Computed values

Task: estimate the r2SCAN+SOC result for a Te dopant on a S site (Te_{S}) (6-fold site) in Ca3Sc3ZnS8 (R-3m, #166) (1 in 16).
Answer: density of states within about 0.4 eV of the Fermi level 0.230 states/eV per atom

Task: estimate the LDA result for K2Li2SnTe4(110) (Fmm2, #42) (17.3 Å film) (remark: doubtful: it includes the strain energy of another functional's geometry).
Answer: surface energy 0.35 J/m²

Q: What does HISS give for Sr3Au4Al2(010) (C2/m, #12) (6.9 Å film)?
A: The work function is 3.01 eV.

Task: estimate the r²SCAN result for SrLaGaO4 (I4mm, #107).
Answer: energy of formation -2.99 eV per atom

Task: estimate the HSE06 result for the (100) surface of In2AlN2As (Imm2) (3.7 Å film).
Answer: calculated band gap 2.73 eV

Task: estimate the PET-MAD-S 1.6 (machine-learned potential) result for Mg5Rh6Cu (Immm, #71).
Answer: lowest optical phonon at the zone centre (negative if imaginary) 69.02 cm⁻¹

Q: What does r²SCAN give for a neutral vacant Si site (Va_{Si}) in Pt4GeSi (P4/mmm, #123) (24-atom cell)?
A: The mean outward shift of the defect site's first shell of neighbours is -0.045 Å and the largest shift of a host atom is 0.045 Å.

Q: What does PBEsol give for a neutral vacant Al site (Va_{Al}) in Zr3Co2PdAl3 (P31m, #157) (27-atom cell)?
A: The density of states within about 0.4 eV of the Fermi level is 0.658 states/eV per atom.

Q: What does HSE12 give for a (10-10) slab of SrPt2CuSi2 (about 11 Å thick (on the ordered crystal's own axes), with Co for the outermost Pt)?
A: The net moment is 0.22 μB per atom.

Q: What does r2SCAN+D3(BJ)-ATM give for a neutral vacant H site (Va_{H}) (site 4 of 4) in AgCN4H4 (P-1, #2) (40-atom cell)?
A: The net spin moment of the cell is 1 μB.

Task: estimate the r²SCAN result for the (110) surface of FePd4 (I4/m) (12.9 Å film).
Answer: work function 4.54 eV

Task: estimate the HSE06 result for LiMnF4(010) (P21/c, #14) (11.6 Å film).
Answer: ionization potential 9.05 eV

Task: estimate the HISS result for Cd2Hg2SSe3(11-20) (P3m1, #156) (6.4 Å film).
Answer: calculated smallest direct gap 2.610 eV

Task: estimate the HSE06 result for In substituting for Cd (site 2 of 2) in CdZn2S3 (Cm) (1 in 6) (remark: doubtful: it includes the strain energy of another functional's geometry).
Answer: substitution energy 1.49 eV

Task: estimate the HSE06 result for a Ti dopant on a Zr site (Ti_{Zr}) in ZrPd3Ge2 (Pmc21, #26) (1 in 4).
Answer: substitution energy 0.64 eV

Q: What does PBEsol give for Ti3Cu4Al2 (P-3m1, #164)?
A: The transverse speed of sound in a polycrystal is 3.152 km/s and the elastic Debye temperature is 439.0 K.

Task: estimate the r²SCAN result for Na5Cl4Br(110) (C2/m, #12) (15.1 Å film).
Answer: surface energy 0.44 J/m²

Task: estimate the HSE06 result for a Cu dopant on a Cd site (Cu_{Cd}) (4-fold site) in Cd2OS (Pnma, #62) (1 in 16) (remark: doubtful: it includes the strain energy of another functional's geometry).
Answer: substitution energy 1.45 eV

Q: What does WC give for NbFeCoGa (F-43m, #216)?
A: The density of states within about 0.4 eV of the Fermi level is 0.642 states/eV per atom, the spin polarisation near the Fermi level is 53.81 %, the largest spin moment on one atom is 0.579 μB, the magnetocrystalline anisotropy (positive for an easy axis) is 0.000 meV/atom, the magnetocrystalline anisotropy per volume (positive for an easy axis) is 0.000 MJ/m³ and the orbital moment of the most magnetic element is 0.016 μB.

Measurements on Ni (Fm-3m) find a = 3.524 Å (fcc, 298 K, 99.99% Ni).
Q: What does r²SCAN give for Ni (Fm-3m, #225)?
A: The lattice constant a is 3.476 Å.

Task: estimate the PBEsol result for a (110) slab of MnFeAl2 (about 8 Å thick).
Answer: work function 4.66 eV

Task: estimate the SG4 result for a Hg dopant on an Al site (Hg_{Al}) (site 1 of 2) in Al4Zr2C5 (C2/m, #12) (1 in 12).
Answer: density of states within about 0.4 eV of the Fermi level 0.221 states/eV per atom

Task: estimate the r²SCAN result for the (100) surface of BaIr2Sn2 (P4/nmm) (6.8 Å film).
Answer: work function 3.50 eV

Q: What does PBEsol+D3(BJ) give for the (110) surface of AuSnSb2 (I-42d) (4.5 Å film)?
A: The calculated band gap is 0.00 eV.

Q: What does rSCAN give for a S dopant on a N site (S_{N}) (site 2 of 2) in Mg3HfTi2N6 (C2/m, #12) (1 in 18) (remark: doubtful: it includes the strain energy of another functional's geometry)?
A: The substitution energy is 1.64 eV.

Task: estimate the mBEEF result for a Ge dopant on a Sn site (Ge_{Sn}) in Ag7Sn (Fm-3m, #225) (1 in 4) (remark: doubtful: it includes the strain energy of another functional's geometry).
Answer: substitution energy 0.51 eV

Q: What does HSE12 give for MnPd3Al4(110) (P4/mmm, #123) (10.5 Å film)?
A: The net moment is 0.46 μB per atom.

Q: What does PET-OMat-S (machine-learned potential) give for a Zn dopant on an Al site (Zn_{Al}) (next to 6 Al and 6 Ga) in Ga2Al3 (R-3m, #166) (1 in 21)?
A: The substitution energy is 0.11 eV.

Task: estimate the r²SCAN result for Mg3Au4Zn(110) (P4/mmm, #123) (11.5 Å film).
Answer: mean distance to the nearest neighbour 2.765 Å, distance between the film's outermost nuclei 9.394 Å and shortest distance between two atoms 2.722 Å

Q: What does PET-OMat-S (machine-learned potential) give for neutral antisite W on the Nb sublattice (W_{Nb}) (site 2 of 3) in Nb5W3 (P4/mmm, #123) (32-atom cell, Nb-rich)?
A: The defect formation energy is -0.09 eV.

Task: estimate the HSE06 result for neutral antisite Si on the Ge sublattice (Si_{Ge}) in Sc3Ni4Ge2Si2 (Immm, #71) (33-atom cell, from the pure elements) (remark: doubtful: it includes the strain energy of another functional's geometry).
Answer: defect formation energy -0.04 eV

Q: What does HSE06 give for K4CdBi2(11-20) (R-3m, #166) (6.1 Å film)?
A: The ionization potential is 2.84 eV.